DFT results

formula  space group  theory  magnetic moment [μB/atom]
Sc₂TiSe₄  Cmmm, orthorhombic  r2SCAN  0.20